First-principles data

TiBr4 adsorbed on Si(100)-(2×1), with one OH and one H on each dimer, and every OH on the same side of the row (coverage 0.85 per nm², intact) was studied in r²SCAN+rVV10 (remark: not checked against measurements), where its E<sub>ad</sub> (negative values indicate attraction to the surface) equals -0.86 eV.
the elementary step Al(N(CH<sub>3</sub>)<sub>2</sub>)Cl* → N(CH<sub>3</sub>)<sub>2</sub>* + AlCl* over NiAl(110) (Al/Ni-terminated) was studied in rev-vdW-DF2, where its stretched Al-N bond length in the TS geometry (bond breaking) equals 3.99 angstrom, its ν<sub>imag</sub> of the transition state (magnitude, slab frozen) equals 15 1/cm, its net charge on the adsorbate at the saddle point (Bader partitioning) equals -0.01 e and its zero-point energy correction to the forward activation energy equals -0.05 eV.
Within LDA, P21/c-phase Hf<sub>0.5</sub>Zr<sub>0.5</sub>O<sub>2</sub> with 3.12% of cation sites Y, 3.12% of cation sites Ga and 1.56% of O sites vacant to compensate charge (unstressed, disorder represented by a single Hf<sub>15</sub>Zr<sub>15</sub>YGaO<sub>63</sub> quasirandom cell) (remark: not checked against measurements) is found to have a shortest cell edge in the pseudocubic setting of 5.076 angstrom, a pseudocubic lattice parameter b<sub>pc</sub>, with a<sub>pc</sub> ≤ b<sub>pc</sub> ≤ c<sub>pc</sub> of 5.154 angstrom and a longest pseudocubic lattice parameter of 5.235 angstrom.
a 3-atom Ti cluster on α-cristobalite SiO2(101) with 4.9 F per nm² (unreacted with the surface) was studied in rev-vdW-DF2 (remark: the same calculation in r2SCAN+rVV10 missed its lab check; rests on an intact structure that is metastable against reacting with the surface; the flat form isn't level), where its energy of the heaped or upright form less the flat-lying form equals -0.03 eV.
Within r²SCAN ΔSCF on r²SCAN+rVV10 geometries, an O atom (in Cl3MoO; bonded to Mo) of the adsorbed product of the step MoOCl4 → MoOCl3* + Cl* on bare Cu(111) surface (θ = 1.14 nm⁻²) (remark: its lab check passed, but had no case like this; may be in another magnetic state; the product may have lower forms) is found to have an O 1s core-level binding energy relative to E<sub>F</sub> (calibrated against one experimental peak) of 529.71 eV.
Within r²SCAN, a Ga atom (bonded to 4 O; 2.82 Å from the defect) at an O vacancy holding one H (charge +1; as H on metal; the missing O was bonded to 1 In, 1 Ga and 1 Zn; nearest metals Zn at 1.8 Å, In at 2.0 Å, Ga at 2.8 Å, Zn at 3.0 Å and Zn at 3.3 Å) in amorphous InGaZnO<sub>4</sub> with a low mass density of 5.24 g cm⁻³ (remark: not checked against measurements; a learned potential made the glass; the structure isn't a minimum in HSE06; without the cell's charged background, about 0.2 eV higher per unit of positive charge; with the core hole its sign may differ) is found to have an initial-state contribution to the Ga 1s binding energy shift from the average over Ga atoms in the defect-free film of 0.67 eV and an initial-state ΔBE(Ga 1s) vs. the same atom without the defect of 0.57 eV.
An N atom (bonded to 2 C and Zr) of intact adsorbed Zr(NMe2)4 on bare Mo(110) surface (θ = 0.89 nm⁻²) was studied in r²SCAN on r²SCAN+rVV10 geometries (remark: the hole is probably overscreened in this small cell; a charge-transfer final state, so the main line may lie higher), where its N Bader charge (core-hole state, incl. hole charge) equals -1.20 e and its ΔN<sub>Bader</sub> of the adsorbate (core-hole state minus ground state, overestimates charge transfer) equals 0.76.
Within r²SCAN+rVV10, Sr<sub>2</sub>TiO<sub>4</sub> in the Ruddlesden-Popper structure ((001) film clamped to the lattice of SrMoO3, space group Fmm2) (remark: not checked against measurements) is found to have a strain-induced energy change ΔE from the zero-stress state of 75.6 meV per formula unit, an average biaxial stress (+ tensile, − compressive) of 5.4 GPa and an applied biaxial strain (positive for tension) of 2.19 %.
Within r²SCAN, F on O's site next to a vacancy of In in bixbyite In2O3 (space group Ia-3) (charge -2, on the In site with 6 O at 2.18 Å) is found to have an atoms-in-molecules (AIM) charge of one indium atom 3.3 Å from the defect's center of 1.93 e, a mean Bader charge on 2 O atoms at 3.5 Å from the defect centre of -1.29 e, an atoms-in-molecules (AIM) charge of one oxygen atom 3.6 Å from the defect's center of -1.25 e, an atoms-in-molecules (AIM) charge of one indium atom 3.7 Å from the defect's center of 1.93 e, an atoms-in-molecules (AIM) charge of one indium atom 4.2 Å from the defect's center of 1.93 e and an atoms-in-molecules (AIM) charge of one indium atom 4.3 Å from the defect's center of 1.93 e.
Within r²SCAN+rVV10//rev-vdW-DF2, the CCH<sub>2</sub>OH adsorbate on Co(0001) (remark: the same calculation in rev-vdW-DF2 missed its lab check) is found to have a formation energy taking CH<sub>4</sub>(g), H<sub>2</sub>O(g) and H<sub>2</sub>(g) as reference states of 2.83 eV.
a (001)-oriented anatase TiO<sub>2</sub>/SiO<sub>2</sub> superlattice (2/2 cation-plane stacking, zero stress, P21/m, ideal anatase axes a ≤ b) was studied in PBEsol on r²SCAN+rVV10 geometries (remark: not checked against measurements), where its average Born effective charge of Si along the a axis equals 3.86 e, its bb component of the Born effective charge tensor averaged over Si sites equals 3.91 e, its mean cc component of the Born effective charge tensor of Si equals 4.46 e, its average Born effective charge of Ti along the a axis equals 5.86 e, its bb component of the Born effective charge tensor averaged over Ti sites equals 5.36 e and its mean cc component of the Born effective charge tensor of Ti equals 3.93 e.
Mg on Sr's site in cubic SrTiO3 (space group Pm-3m) (in the growth that favours it most, with chemical potentials relative to the elements of -1.32 eV for Mg and -2.34 eV for Sr) was studied in r²SCAN with HSE06 band edges (remark: not checked against measurements), where its defect formation energy ΔH<sub>D</sub>,q (q = +2, E<sub>F</sub> = E<sub>V</sub>) equals 0.12 eV, its defect formation energy ΔH<sub>D</sub>,q (q = 0, E<sub>F</sub> = E<sub>V</sub>) equals 1.49 eV and its formation energy (E<sub>F</sub> = E<sub>g</sub>/2) equals 1.49 eV.
The band of the bend of OH bonded to two Al (mixed with the bend of OH bonded to two Al and Hf; the highest in wavenumber of 4 such; one mode per cell) at the reacting site after the step O-H* + Hf(MeCp)2Me(OMe) → O-Hf(MeCp)2(OMe)* + CH4 on hydroxylated α-Al<sub>2</sub>O<sub>3</sub>(0001) with a bridging OH density of 15.3 nm⁻² (cell area 1.4 nm²) was studied in rev-vdW-DF2 (remark: not checked against measurements; the product may have lower forms), where its IR intensity per cell with the field normal to the surface equals 5.8 km/mol.
MoSe<sub>2</sub> (4 ML, layer sequence AbA BcB AbA BcB) (site order bottom to top, uppercase = anion, E<sub>ext</sub> = D/ε0 along +z (up), fixed ions) was studied in HSE06 on r²SCAN+rVV10 geometries (remark: not checked against measurements), where its calculated band gap under an applied electric field of -2 V/nm equals 1.233 eV, its calculated band gap under an applied electric field of 0 V/nm equals 1.552 eV and its calculated band gap under an applied electric field of 2 V/nm equals 1.193 eV.
Within ωB97M-V//ωB97X-D3(BJ), the gas-phase dissociation SnH2Br⁻ → SnH2⁻ + Br (remark: not checked against measurements) is found to have a dissociation energy (T = 0 K) of 3.71 eV.
Within r²SCAN, Mg-doped wurtzite ZnO with Mg on 50% of cation sites ((0001) thin film under -3% biaxial strain, one quasirandom Zn<sub>24</sub>Mg<sub>24</sub>O<sub>48</sub> supercell) (remark: not checked against measurements) is found to have a v<sub>L</sub> along c at constant D of 7.82 km s⁻¹.